Calculated properties

At the harmonic transition-state theory on optB88-vdW//rev-vdW-DF2 level, CH3CH2OH* → CH2CH2OH* + H* on Ru(0001) precovered with 4.9 C2H5/nm² (surface cell area 1.02 nm²) (remark: the same calculation in rev-vdW-DF2 missed its lab check on clean surfaces' barriers; the layer has a lower arrangement that the search missed; the search may have missed a lower arrangement of the layer) shows a log10 of the forward rate coefficient in s⁻¹ at 200 °C of 2.1, a log10 of the forward rate coefficient in s⁻¹ at 300 °C of 3.8, a log10 of the forward rate coefficient in s⁻¹ at 400 °C of 5.0, a lg(k_rev/s⁻¹) at 300 °C, site-normalised, unit coverages of 5.9 and a log10(reaction probability per collision from the gas) at 300 °C, site blocking by the layer ignored of -7.6.